Calculated properties

[LAK with a full core hole on r2SCAN geometries] amorphous oxide with a metal composition of In:Ga:Zn = 3:1:1, O atom (of a hydroxyl; neighbours In at 2.20 Å (which has 5 O), In at 2.22 Å (5 O), In at 2.40 Å (6 O); H at 1.003 Å; 1.0 Å from the defect) at interstitial H (charge +1; as a hydroxyl; nearest metals In at 2.6 Å, Ga at 2.7 Å, In at 2.7 Å, In at 2.8 Å and In at 2.8 Å), 1 eV broadening, energy scale calibrated to ZnO's measured peak (remark: such values missed their lab check; a learned potential made the glass): onset energy of the oxygen K-edge NEXAFS spectrum at the 0.25 Mb level = 532.69 eV, center of gravity of the O K-edge absorption from 528 to 548 eV = 539.50 eV, position of the 1st of 4 absorption peaks at the O K edge = 534.2 eV, energy of the 2nd of 4 peaks in the O K-edge XANES = 536.2 eV, photon energy at the 3rd of 4 O K-edge absorption maxima = 539.6 eV, photon energy of the 4th of 4 absorption maxima at the oxygen K edge = 546.6 eV
[r2SCAN with half a core hole] amorphous InGaZnO4 cooled from the melt at 270 K/ps, O atom (of a hydroxyl; neighbours In at 2.15 Å (which has 5 O), Zn at 2.30 Å (5 O), In at 2.42 Å (5 O); H at 0.974 Å; 0.97 Å from the defect) at interstitial H (charge +1; as a hydroxyl; nearest metals Zn at 2.6 Å, In at 2.6 Å, In at 2.7 Å, Zn at 2.9 Å and Ga at 3.2 Å), 1 eV broadening, energy scale calibrated to ZnO's measured peak (remark: such values missed their lab check; a learned potential made the glass; includes a lasting rearrangement of the glass): onset energy of the oxygen K-edge NEXAFS spectrum at the 0.25 Mb level = 532.75 eV, center of gravity of the O K-edge absorption from 528 to 548 eV = 539.74 eV, position of the 1st of 2 absorption peaks at the O K edge = 537.5 eV, energy of the 2nd of 2 peaks in the O K-edge XANES = 539.5 eV
[LAK with a full core hole on r2SCAN geometries] amorphous In-Ga-Zn oxide (In:Ga:Zn = 2:2:1), O atom (of a hydroxyl; neighbours Ga at 1.97 Å (which has 5 O), Ga at 1.99 Å (5 O), Zn at 2.37 Å (5 O); H at 0.990 Å; 0.99 Å from the defect) at interstitial H (charge +1; as a hydroxyl; nearest metals Ga at 2.3 Å, Ga at 2.5 Å, Ga at 2.5 Å, In at 2.6 Å and Zn at 3.0 Å), 1 eV broadening, energy scale calibrated to ZnO's measured peak (remark: such values missed their lab check; a learned potential made the glass): onset energy of the oxygen K-edge NEXAFS spectrum at the 0.25 Mb level = 534.31 eV, center of gravity of the O K-edge absorption from 528 to 548 eV = 539.93 eV, position of the 1st of 2 absorption peaks at the O K edge = 536.8 eV, energy of the 2nd of 2 peaks in the O K-edge XANES = 546.6 eV
[r2SCAN with a full core hole] amorphous Ga-Zn-O with Ga:Zn = 5:1, mean spectrum of 8 random O atoms, defect-free, quenched sample 6, 1 eV broadening, energy scale calibrated to ZnO's measured peak (remark: such values missed their lab check; a learned potential made the glass): onset energy of the oxygen K-edge NEXAFS spectrum at the 0.25 Mb level = 532.63 eV, center of gravity of the O K-edge absorption from 528 to 548 eV = 538.83 eV, position of the only O K-edge absorption peak = 534.5 eV
[r2SCAN with a full core hole] amorphous In-Ga-Zn oxide (In:Ga:Zn = 1:4:1), O atom (neighbours Ga at 1.89 Å (which has 4 O), Ga at 1.94 Å (4 O), Ga at 2.00 Å (6 O), Zn at 2.26 Å (5 O)), defect-free, quenched sample 8, 1 eV broadening, energy scale calibrated to ZnO's measured peak (remark: such values missed their lab check; a learned potential made the glass): onset energy of the oxygen K-edge NEXAFS spectrum at the 0.25 Mb level = 532.88 eV, center of gravity of the O K-edge absorption from 528 to 548 eV = 538.84 eV, position of the 1st of 2 absorption peaks at the O K edge = 534.5 eV, energy of the 2nd of 2 peaks in the O K-edge XANES = 539.6 eV
[r2SCAN with a full core hole] amorphous oxide with a metal composition of In:Ga:Zn = 5:1:3, random O atom, defect-free (remark: such values missed their lab check; a learned potential made the glass): average O K-edge NEXAFS onset energy (5 sites each bonded to 2 In and 1 Zn, 0.25 Mb cross-section criterion, 1 eV broadening, aligned using the experimental ZnO peak) = 531.26 eV, average O K-edge NEXAFS onset energy (10 sites each bonded to 2 In and 2 Zn, 0.25 Mb cross-section criterion, 1 eV broadening, aligned using the experimental ZnO peak) = 531.73 eV, average O K-edge NEXAFS onset energy (8 sites each bonded to 3 In and 1 Zn, 0.25 Mb cross-section criterion, 1 eV broadening, aligned using the experimental ZnO peak) = 531.61 eV, site-averaged O K-edge XANES onset energy (3 sites with 1 In, 1 Ga, and 2 Zn nearest neighbors, 0.25 Mb cross-section criterion, 1 eV broadening, energy scale aligned with the measured ZnO peak) = 532.12 eV, average O K-edge NEXAFS onset energy (3 sites each bonded to 1 In and 3 Zn, 0.25 Mb cross-section criterion, 1 eV broadening, aligned using the experimental ZnO peak) = 531.88 eV
[LAK with a full core hole on r2SCAN geometries] amorphous Ga-Zn-O with Ga:Zn = 2:1, O atom (neighbours Ga at 1.82 Å (which has 4 O), Ga at 1.92 Å (5 O), Ga at 1.94 Å (4 O); 2.7 Å from the defect) at an O vacancy (charge 0; the missing O was bonded to 2 Ga and 1 Zn; nearest metals Zn at 1.5 Å, Ga at 1.6 Å, Ga at 1.8 Å, Ga at 3.1 Å and Ga at 3.3 Å), 1 eV broadening, energy scale calibrated to ZnO's measured peak (remark: such values missed their lab check; a learned potential made the glass): onset energy of the oxygen K-edge NEXAFS spectrum at the 0.25 Mb level = 532.69 eV, center of gravity of the O K-edge absorption from 528 to 548 eV = 538.83 eV, position of the 1st of 2 absorption peaks at the O K edge = 535.4 eV, energy of the 2nd of 2 peaks in the O K-edge XANES = 540.0 eV
[r2SCAN with a full core hole] amorphous oxide with a metal composition of In:Ga:Zn = 2:3:1, O atom (neighbours Zn at 1.89 Å (which has 4 O), In at 2.04 Å (4 O), In at 2.20 Å (6 O)), defect-free, quenched sample 3, 1 eV broadening, energy scale calibrated to ZnO's measured peak (remark: such values missed their lab check; a learned potential made the glass): onset energy of the oxygen K-edge NEXAFS spectrum at the 0.25 Mb level = 530.45 eV, center of gravity of the O K-edge absorption from 528 to 548 eV = 538.47 eV, position of the 1st of 3 absorption peaks at the O K edge = 532.4 eV, energy of the 2nd of 3 peaks in the O K-edge XANES = 537.7 eV, photon energy at the 3rd of 3 O K-edge absorption maxima = 542.1 eV
[r2SCAN with half a core hole] amorphous oxide with a metal composition of In:Ga:Zn = 3:2:1, O atom (of a hydroxyl; neighbours In at 2.20 Å (which has 6 O), In at 2.21 Å (5 O); H at 1.002 Å; 1.0 Å from the defect) at interstitial H (charge +1; as a hydroxyl; nearest metals In at 2.4 Å, In at 2.6 Å, Ga at 3.0 Å, In at 3.1 Å and In at 3.3 Å), 1 eV broadening, energy scale calibrated to ZnO's measured peak (remark: such values missed their lab check; a learned potential made the glass): onset energy of the oxygen K-edge NEXAFS spectrum at the 0.25 Mb level = 532.40 eV, center of gravity of the O K-edge absorption from 528 to 548 eV = 539.80 eV, position of the 1st of 2 absorption peaks at the O K edge = 533.9 eV, energy of the 2nd of 2 peaks in the O K-edge XANES = 540.8 eV
[r2SCAN with half a core hole] amorphous In-Ga-Zn oxide (In:Ga:Zn = 1:3:2), O atom (neighbours Ga at 1.86 Å (which has 4 O), Zn at 1.95 Å (4 O), Zn at 1.97 Å (4 O), In at 2.32 Å (6 O)), defect-free, quenched sample 7, 1 eV broadening, energy scale calibrated to ZnO's measured peak (remark: such values missed their lab check; a learned potential made the glass): onset energy of the oxygen K-edge NEXAFS spectrum at the 0.25 Mb level = 532.99 eV, center of gravity of the O K-edge absorption from 528 to 548 eV = 539.10 eV, position of the 1st of 3 absorption peaks at the O K edge = 535.5 eV, energy of the 2nd of 3 peaks in the O K-edge XANES = 538.0 eV, photon energy at the 3rd of 3 O K-edge absorption maxima = 544.0 eV
[LAK with a full core hole on r2SCAN geometries] amorphous In-Ga-O with In:Ga = 2:1, O atom (neighbours Ga at 1.90 Å (which has 6 O), Ga at 1.93 Å (5 O), In at 2.06 Å (6 O)), defect-free, quenched sample 2, 1 eV broadening, energy scale calibrated to ZnO's measured peak (remark: such values missed their lab check; a learned potential made the glass): onset energy of the oxygen K-edge NEXAFS spectrum at the 0.25 Mb level = 532.17 eV, center of gravity of the O K-edge absorption from 528 to 548 eV = 539.05 eV, position of the 1st of 3 absorption peaks at the O K edge = 534.3 eV, energy of the 2nd of 3 peaks in the O K-edge XANES = 538.0 eV, photon energy at the 3rd of 3 O K-edge absorption maxima = 541.5 eV
[r2SCAN with half a core hole] In2O3 with an amorphous structure, O atom (neighbours In at 2.08 Å (which has 5 O), In at 2.20 Å (6 O), In at 2.29 Å (5 O), In at 2.45 Å (6 O); 2.32 Å from the defect) at an O vacancy (charge +2; the missing O was bonded to 4 In; nearest metals In at 2.5 Å, In at 2.5 Å, In at 2.5 Å, In at 2.7 Å and In at 3.5 Å), 1 eV broadening, energy scale calibrated to ZnO's measured peak (remark: such values missed their lab check; a learned potential made the glass): onset energy of the oxygen K-edge NEXAFS spectrum at the 0.25 Mb level = 530.40 eV, center of gravity of the O K-edge absorption from 528 to 548 eV = 538.04 eV, position of the 1st of 3 absorption peaks at the O K edge = 533.3 eV, energy of the 2nd of 3 peaks in the O K-edge XANES = 539.4 eV, photon energy at the 3rd of 3 O K-edge absorption maxima = 545.2 eV
[LAK with a full core hole on r2SCAN geometries] amorphous In-Zn-O with In:Zn = 5:1, O atom (neighbours In at 2.10 Å (which has 5 O), In at 2.11 Å (5 O), In at 2.14 Å (5 O); 1.68 Å from the defect) at an O vacancy (charge +2; the missing O was bonded to 3 In and 1 Zn; nearest metals In at 2.2 Å, In at 2.3 Å, Zn at 2.7 Å, In at 2.7 Å and In at 3.4 Å), 1 eV broadening, energy scale calibrated to ZnO's measured peak (remark: such values missed their lab check; a learned potential made the glass): onset energy of the oxygen K-edge NEXAFS spectrum at the 0.25 Mb level = 531.24 eV, center of gravity of the O K-edge absorption from 528 to 548 eV = 538.25 eV, position of the 1st of 3 absorption peaks at the O K edge = 532.7 eV, energy of the 2nd of 3 peaks in the O K-edge XANES = 535.7 eV, photon energy at the 3rd of 3 O K-edge absorption maxima = 546.8 eV
[LAK with a full core hole on r2SCAN geometries] amorphous oxide with a metal composition of In:Ga:Zn = 1:3:6, O atom (of a hydroxyl; neighbours Zn at 1.98 Å (which has 4 O), Zn at 2.15 Å (5 O), In at 2.33 Å (6 O); H at 0.983 Å; 0.98 Å from the defect) at interstitial H (charge +1; as a hydroxyl; nearest metals Zn at 2.4 Å, Zn at 2.4 Å, Zn at 2.5 Å, In at 2.8 Å and Ga at 2.8 Å), 1 eV broadening, energy scale calibrated to ZnO's measured peak (remark: such values missed their lab check; a learned potential made the glass; includes a lasting rearrangement of the glass): onset energy of the oxygen K-edge NEXAFS spectrum at the 0.25 Mb level = 533.72 eV, center of gravity of the O K-edge absorption from 528 to 548 eV = 539.23 eV, position of the 1st of 2 absorption peaks at the O K edge = 536.4 eV, energy of the 2nd of 2 peaks in the O K-edge XANES = 539.2 eV
[LAK with a full core hole on r2SCAN geometries] amorphous In-Ga-Zn oxide (In:Ga:Zn = 10:1:1), O atom (of those within 4 Å) whose 1s level changes most at an O vacancy (charge +2) (remark: such values missed their lab check; a learned potential made the glass; some sites aren't minima in HSE06; some sites include a lasting rearrangement of the glass): average O K-edge NEXAFS onset energy (8 sites each bonded to 3 In and 1 Zn, 0.25 Mb cross-section criterion, 1 eV broadening, aligned using the experimental ZnO peak) = 531.14 eV, ⟨E_onset⟩ of the O K edge (mean of 10 sites coordinated to 4 In, σ_abs = 0.25 Mb, broadening 1 eV, aligned to exp. ZnO peak) = 531.28 eV, O K-edge NEXAFS centroid position (528 to 548 eV, broadened by 1 eV, energy axis calibrated on the experimental ZnO peak, mean of 33 absorbing sites) = 538.20 eV, center of gravity of the O K-edge absorption spectrum between 528 and 548 eV (broadened by 1 eV, calibrated against the measured peak of ZnO, lowest of 33 sites) = 537.64 eV, centre of gravity of the oxygen K-edge X-ray absorption from 528 to 548 eV, with 1 eV broadening and the energy scale set by the measured ZnO peak, largest of 33 site values = 538.71 eV, site-to-site scatter of the normalized first moment of the O K-edge absorption spectrum (1σ, 33 sites) = 0.25 eV
[r2SCAN with a full core hole] amorphous Ga-Zn oxide (Ga:Zn = 1:2), O atom (neighbours Zn at 1.82 Å (which has 3 O), Zn at 1.93 Å (4 O), Zn at 1.95 Å (5 O); 3.61 Å from the defect) at an O vacancy (charge +2; the missing O was bonded to 2 Ga and 2 Zn; nearest metals Zn at 2.1 Å, Ga at 2.5 Å, Ga at 2.6 Å, Ga at 2.6 Å and Zn at 2.7 Å), 1 eV broadening, energy scale calibrated to ZnO's measured peak (remark: such values missed their lab check; a learned potential made the glass): onset energy of the oxygen K-edge NEXAFS spectrum at the 0.25 Mb level = 531.44 eV, center of gravity of the O K-edge absorption from 528 to 548 eV = 538.68 eV, position of the 1st of 3 absorption peaks at the O K edge = 533.3 eV, energy of the 2nd of 3 peaks in the O K-edge XANES = 536.6 eV, photon energy at the 3rd of 3 O K-edge absorption maxima = 546.9 eV
[r2SCAN with a full core hole] amorphous In-Zn-O with In:Zn = 1:3, O atom (neighbours Zn at 1.95 Å (which has 4 O), Zn at 1.97 Å (4 O), Zn at 2.08 Å (5 O), Zn at 2.12 Å (5 O)), defect-free, quenched sample 7, rearranged to a lower form, 1 eV broadening, energy scale calibrated to ZnO's measured peak (remark: such values missed their lab check; a learned potential made the glass): onset energy of the oxygen K-edge NEXAFS spectrum at the 0.25 Mb level = 531.58 eV, center of gravity of the O K-edge absorption from 528 to 548 eV = 538.57 eV, position of the 1st of 2 absorption peaks at the O K edge = 534.5 eV, energy of the 2nd of 2 peaks in the O K-edge XANES = 540.4 eV
[r2SCAN with a full core hole] amorphous In-Ga-O with In:Ga = 1:1, O atom (neighbours Ga at 1.83 Å (which has 4 O), Ga at 1.86 Å (5 O), In at 2.16 Å (6 O)), defect-free, quenched sample 6, 1 eV broadening, energy scale calibrated to ZnO's measured peak (remark: such values missed their lab check; a learned potential made the glass): onset energy of the oxygen K-edge NEXAFS spectrum at the 0.25 Mb level = 532.77 eV, center of gravity of the O K-edge absorption from 528 to 548 eV = 538.58 eV, position of the 1st of 3 absorption peaks at the O K edge = 534.8 eV, energy of the 2nd of 3 peaks in the O K-edge XANES = 536.8 eV, photon energy at the 3rd of 3 O K-edge absorption maxima = 540.1 eV
[r2SCAN with half a core hole] amorphous In-Ga oxide (In:Ga = 1:2), O atom (neighbours Ga at 1.86 Å (which has 6 O), Ga at 1.96 Å (6 O), In at 2.10 Å (6 O), Ga at 2.16 Å (5 O)), defect-free, quenched sample 1, 1 eV broadening, energy scale calibrated to ZnO's measured peak (remark: such values missed their lab check; a learned potential made the glass): onset energy of the oxygen K-edge NEXAFS spectrum at the 0.25 Mb level = 532.36 eV, center of gravity of the O K-edge absorption from 528 to 548 eV = 539.91 eV, position of the 1st of 3 absorption peaks at the O K edge = 535.8 eV, energy of the 2nd of 3 peaks in the O K-edge XANES = 541.1 eV, photon energy at the 3rd of 3 O K-edge absorption maxima = 543.7 eV
[r2SCAN with half a core hole] amorphous In-Zn-O with In:Zn = 2:1, O atom (neighbours Zn at 2.05 Å (which has 4 O), In at 2.06 Å (4 O), In at 2.16 Å (6 O), In at 2.24 Å (5 O)), defect-free, quenched sample 1, 1 eV broadening, energy scale calibrated to ZnO's measured peak (remark: such values missed their lab check; a learned potential made the glass): onset energy of the oxygen K-edge NEXAFS spectrum at the 0.25 Mb level = 531.43 eV, center of gravity of the O K-edge absorption from 528 to 548 eV = 538.55 eV, position of the 1st of 3 absorption peaks at the O K edge = 532.7 eV, energy of the 2nd of 3 peaks in the O K-edge XANES = 534.9 eV, photon energy at the 3rd of 3 O K-edge absorption maxima = 538.4 eV
[r2SCAN with a full core hole] amorphous Ga-Zn-O with Ga:Zn = 1:1, O atom (neighbours Ga at 1.86 Å (which has 4 O), Ga at 1.88 Å (4 O), Zn at 2.04 Å (4 O); 3.5 Å from the defect) at an O vacancy (charge 0; the missing O was bonded to 2 Ga and 1 Zn; nearest metals Ga at 1.2 Å, Ga at 1.7 Å, Zn at 2.7 Å, Ga at 3.1 Å and Zn at 3.3 Å), 1 eV broadening, energy scale calibrated to ZnO's measured peak (remark: such values missed their lab check; a learned potential made the glass): onset energy of the oxygen K-edge NEXAFS spectrum at the 0.25 Mb level = 532.72 eV, center of gravity of the O K-edge absorption from 528 to 548 eV = 538.35 eV, position of the 1st of 3 absorption peaks at the O K edge = 534.7 eV, energy of the 2nd of 3 peaks in the O K-edge XANES = 537.1 eV, photon energy at the 3rd of 3 O K-edge absorption maxima = 540.9 eV
[r2SCAN with a full core hole] amorphous oxide with a metal composition of In:Ga:Zn = 1:1:2, O atom (of a hydroxyl; neighbours Ga at 1.85 Å (which has 4 O), In at 2.16 Å (5 O); H at 0.990 Å; 0.99 Å from the defect) at interstitial H (charge +1; as a hydroxyl; nearest metals Ga at 2.4 Å, Ga at 2.6 Å, In at 2.8 Å, Zn at 3.1 Å and In at 3.3 Å), 1 eV broadening, energy scale calibrated to ZnO's measured peak (remark: such values missed their lab check; a learned potential made the glass): onset energy of the oxygen K-edge NEXAFS spectrum at the 0.25 Mb level = 533.68 eV, center of gravity of the O K-edge absorption from 528 to 548 eV = 539.45 eV, position of the 1st of 2 absorption peaks at the O K edge = 535.2 eV, energy of the 2nd of 2 peaks in the O K-edge XANES = 538.9 eV
[r2SCAN with a full core hole] amorphous In-Zn-O with In:Zn = 1:5, O atom (neighbours Zn at 1.96 Å (which has 4 O), Zn at 2.01 Å (4 O), Zn at 2.06 Å (4 O), Zn at 2.08 Å (5 O)), defect-free, quenched sample 3, 1 eV broadening, energy scale calibrated to ZnO's measured peak (remark: such values missed their lab check; a learned potential made the glass): onset energy of the oxygen K-edge NEXAFS spectrum at the 0.25 Mb level = 531.76 eV, center of gravity of the O K-edge absorption from 528 to 548 eV = 538.38 eV, position of the 1st of 3 absorption peaks at the O K edge = 533.8 eV, energy of the 2nd of 3 peaks in the O K-edge XANES = 536.3 eV, photon energy at the 3rd of 3 O K-edge absorption maxima = 541.9 eV
[LAK with a full core hole on r2SCAN geometries] amorphous oxide with a metal composition of In:Ga:Zn = 3:1:2, O atom (of a hydroxyl; neighbours Zn at 2.00 Å (which has 4 O), In at 2.21 Å (5 O), In at 2.27 Å (6 O); H at 0.971 Å; 0.97 Å from the defect) at interstitial H (charge +1; as a hydroxyl; nearest metals Zn at 2.2 Å, Ga at 2.5 Å, In at 2.6 Å, In at 2.9 Å and In at 2.9 Å), 1 eV broadening, energy scale calibrated to ZnO's measured peak (remark: such values missed their lab check; a learned potential made the glass): onset energy of the oxygen K-edge NEXAFS spectrum at the 0.25 Mb level = 533.67 eV, center of gravity of the O K-edge absorption from 528 to 548 eV = 539.35 eV, position of the 1st of 2 absorption peaks at the O K edge = 536.2 eV, energy of the 2nd of 2 peaks in the O K-edge XANES = 540.4 eV